[r2SCAN+rVV10] α-cristobalite SiO2(101) with 4.9 single silanols per nm², band of the antisymmetric deformation of CH3 bonded to Hf (2 modes per cell) at the reacting site after the step O-H* + HfCp2Me2 → O-Hf(C5H5)2Me* + CH4, 1.6 nm² cell (remark: such values missed their lab check in r2SCAN+rVV10; the product may have lower forms): harmonic wavenumber of the band's lowest mode = 1442 cm-1, harmonic wavenumber of the band's highest mode = 1450 cm-1